DFT results

SiF4_ads on molybdenum (111) / optB88-vdW//rev-vdW-DF2 (remark: the same calculation in rev-vdW-DF2 missed its lab check on binding energies) / harmonic free energy of adsorption at 10 Pa and 200 °C: 0.68 eV / harmonic free energy of adsorption at 10 Pa and 300 °C: 0.89 eV / harmonic free energy of adsorption at 10 Pa and 400 °C: 1.09 eV
Ru(C6H6)(tmm) adsorbed on Ru(0001), tmm: trimethylenemethane / r²SCAN+rVV10//rev-vdW-DF2 (remark: the same calculation in rev-vdW-DF2 missed its lab check on binding energies) / harmonic free energy of adsorption at 10 Pa and 200 °C: -0.88 eV / harmonic free energy of adsorption at 10 Pa and 300 °C: -0.62 eV / harmonic free energy of adsorption at 10 Pa and 400 °C: -0.37 eV
CO adsorbed on Sc/Si-terminated ScSi(010) (axes c < a < b) / RPBE//rev-vdW-DF2 (remark: the same calculation in rev-vdW-DF2 missed its lab check on binding energies; the program warned about an electronic state) / harmonic free energy of adsorption at 10 Pa and 200 °C: 0.02 eV / harmonic free energy of adsorption at 10 Pa and 300 °C: 0.26 eV / harmonic free energy of adsorption at 10 Pa and 400 °C: 0.50 eV
TaF3 on Al-terminated Al3Ta(110) / rev-vdW-DF2 (remark: this method missed its lab check on binding energies) / harmonic free energy of adsorption at 10 Pa and 200 °C: -1.98 eV / harmonic free energy of adsorption at 10 Pa and 300 °C: -1.71 eV / harmonic free energy of adsorption at 10 Pa and 400 °C: -1.44 eV
Rh(EtCp)(CO)2 adsorbed on Rh(111) / RPBE//rev-vdW-DF2 (remark: the same calculation in rev-vdW-DF2 missed its lab check on binding energies) / harmonic free energy of adsorption at 10 Pa and 200 °C: 0.11 eV / harmonic free energy of adsorption at 10 Pa and 300 °C: 0.41 eV / harmonic free energy of adsorption at 10 Pa and 400 °C: 0.70 eV
MoOCl adsorbed on Si-terminated Mo3Si(110) / RPBE//rev-vdW-DF2 (remark: the same calculation in rev-vdW-DF2 missed its lab check on binding energies) / harmonic free energy of adsorption at 10 Pa and 200 °C: -2.49 eV / harmonic free energy of adsorption at 10 Pa and 300 °C: -2.20 eV / harmonic free energy of adsorption at 10 Pa and 400 °C: -1.92 eV
Ir(C2H4)2Cp adsorbed on Ir(211) / r²SCAN+rVV10//rev-vdW-DF2 (remark: the same calculation in rev-vdW-DF2 missed its lab check on binding energies; some starts fell apart, so it may be short-lived) / harmonic free energy of adsorption at 10 Pa and 200 °C: -2.78 eV / harmonic free energy of adsorption at 10 Pa and 300 °C: -2.45 eV / harmonic free energy of adsorption at 10 Pa and 400 °C: -2.12 eV
SiCl2I2* on mixed Ru/Si-terminated RuSi(110) (CsCl structure) / optB88-vdW//rev-vdW-DF2 (remark: the same calculation in rev-vdW-DF2 missed its lab check on binding energies; some starts fell apart, so it may be short-lived) / harmonic free energy of adsorption at 10 Pa and 200 °C: 0.25 eV / harmonic free energy of adsorption at 10 Pa and 300 °C: 0.51 eV / harmonic free energy of adsorption at 10 Pa and 400 °C: 0.77 eV
CO adsorbed on Ni/Si-terminated NiSi(010) (axes b < a < c) / rev-vdW-DF2 (remark: this method missed its lab check on binding energies) / harmonic free energy of adsorption at 10 Pa and 200 °C: -0.10 eV / harmonic free energy of adsorption at 10 Pa and 300 °C: 0.13 eV / harmonic free energy of adsorption at 10 Pa and 400 °C: 0.35 eV
SiH3N(CH3)2 adsorbed on Si-terminated t-WSi2(112) / optB88-vdW//rev-vdW-DF2 (remark: the same calculation in rev-vdW-DF2 missed its lab check on binding energies) / harmonic free energy of adsorption at 10 Pa and 200 °C: 0.08 eV / harmonic free energy of adsorption at 10 Pa and 300 °C: 0.35 eV / harmonic free energy of adsorption at 10 Pa and 400 °C: 0.63 eV
AlCl3(ads) on Cu(111) / rev-vdW-DF2 (remark: this method missed its lab check on binding energies) / harmonic free energy of adsorption at 10 Pa and 200 °C: -0.10 eV / harmonic free energy of adsorption at 10 Pa and 300 °C: 0.13 eV / harmonic free energy of adsorption at 10 Pa and 400 °C: 0.36 eV
HCN adsorbed on Al/Sc-terminated Al3Sc(111) / optB88-vdW//rev-vdW-DF2 (remark: the same calculation in rev-vdW-DF2 missed its lab check on binding energies) / harmonic free energy of adsorption at 10 Pa and 200 °C: -0.58 eV / harmonic free energy of adsorption at 10 Pa and 300 °C: -0.32 eV / harmonic free energy of adsorption at 10 Pa and 400 °C: -0.07 eV
TaBr5 on Si-terminated TaSi2(10-12) / optB88-vdW//rev-vdW-DF2 (remark: the same calculation in rev-vdW-DF2 missed its lab check on binding energies; some starts fell apart, so it may be short-lived) / harmonic free energy of adsorption at 10 Pa and 200 °C: -0.54 eV / harmonic free energy of adsorption at 10 Pa and 300 °C: -0.25 eV / harmonic free energy of adsorption at 10 Pa and 400 °C: 0.03 eV
N2 on Si-terminated NiSi2(111) / r²SCAN+rVV10//rev-vdW-DF2 (remark: the same calculation in rev-vdW-DF2 missed its lab check on binding energies) / harmonic free energy of adsorption at 10 Pa and 200 °C: 0.77 eV / harmonic free energy of adsorption at 10 Pa and 300 °C: 0.94 eV / harmonic free energy of adsorption at 10 Pa and 400 °C: 1.11 eV
CH2CHCHO adsorbed on Ni(111) / rev-vdW-DF2 (remark: this method missed its lab check on binding energies) / harmonic free energy of adsorption at 10 Pa and 200 °C: -0.44 eV / harmonic free energy of adsorption at 10 Pa and 300 °C: -0.16 eV / harmonic free energy of adsorption at 10 Pa and 400 °C: 0.12 eV
RhF4 adsorbate on Si-terminated RhSi(011) with the MnP structure (lattice axes b < a < c) / RPBE//rev-vdW-DF2 (remark: the same calculation in rev-vdW-DF2 missed its lab check on binding energies) / harmonic free energy of adsorption at 10 Pa and 200 °C: -3.18 eV / harmonic free energy of adsorption at 10 Pa and 300 °C: -2.90 eV / harmonic free energy of adsorption at 10 Pa and 400 °C: -2.62 eV
HF* on Al/Co-terminated CoAl(110) / r²SCAN+rVV10//rev-vdW-DF2 (remark: the same calculation in rev-vdW-DF2 missed its lab check on binding energies; the slab's lower magnetic state isn't used) / harmonic free energy of adsorption at 10 Pa and 200 °C: 0.67 eV / harmonic free energy of adsorption at 10 Pa and 300 °C: 0.85 eV / harmonic free energy of adsorption at 10 Pa and 400 °C: 1.04 eV
SiCl3N(CH3)2 adsorbed on Si-terminated PtSi(011) (axes b < a < c) / optB88-vdW//rev-vdW-DF2 (remark: the same calculation in rev-vdW-DF2 missed its lab check on binding energies) / harmonic free energy of adsorption at 10 Pa and 200 °C: 0.49 eV / harmonic free energy of adsorption at 10 Pa and 300 °C: 0.79 eV / harmonic free energy of adsorption at 10 Pa and 400 °C: 1.08 eV
I(ads) on HfSi(210) (Si termination, cell axes b < c < a) / rev-vdW-DF2 (remark: this method missed its lab check on binding energies) / harmonic free energy of adsorption at 10 Pa and 200 °C: -1.95 eV / harmonic free energy of adsorption at 10 Pa and 300 °C: -1.75 eV / harmonic free energy of adsorption at 10 Pa and 400 °C: -1.54 eV
Si3H8 adsorbed on Si-terminated C54-TiSi2(111) / rev-vdW-DF2 (remark: this method missed its lab check on binding energies; some starts fell apart, so it may be short-lived) / harmonic free energy of adsorption at 10 Pa and 200 °C: 0.54 eV / harmonic free energy of adsorption at 10 Pa and 300 °C: 0.83 eV / harmonic free energy of adsorption at 10 Pa and 400 °C: 1.11 eV
NO* on Al/Ni-terminated NiAl(110) / rev-vdW-DF2 (remark: this method missed its lab check on binding energies) / harmonic free energy of adsorption at 10 Pa and 200 °C: -0.81 eV / harmonic free energy of adsorption at 10 Pa and 300 °C: -0.56 eV / harmonic free energy of adsorption at 10 Pa and 400 °C: -0.31 eV
SiHI3 adsorbed on Si-terminated NbSi2(10-12) / r²SCAN+rVV10//rev-vdW-DF2 (remark: the same calculation in rev-vdW-DF2 missed its lab check on binding energies; an adsorbate has partly split; some starts fell apart, so it may be short-lived) / harmonic free energy of adsorption at 10 Pa and 200 °C: -0.36 eV / harmonic free energy of adsorption at 10 Pa and 300 °C: -0.09 eV / harmonic free energy of adsorption at 10 Pa and 400 °C: 0.17 eV
Hdmap adsorbed on Ni-terminated δ-Ni2Si(100) (axes b < a < c), Hdmap: 1-dimethylamino-2-propanol / rev-vdW-DF2 (remark: this method missed its lab check on binding energies) / harmonic free energy of adsorption at 10 Pa and 200 °C: -0.30 eV / harmonic free energy of adsorption at 10 Pa and 300 °C: 0.00 eV / harmonic free energy of adsorption at 10 Pa and 400 °C: 0.29 eV
single-atom Cl adsorbate on the mixed N+Ti termination of TiN(100) / RPBE//rev-vdW-DF2 (remark: the same calculation in rev-vdW-DF2 missed its lab check on binding energies) / harmonic free energy of adsorption at 10 Pa and 200 °C: -2.64 eV / harmonic free energy of adsorption at 10 Pa and 300 °C: -2.44 eV / harmonic free energy of adsorption at 10 Pa and 400 °C: -2.24 eV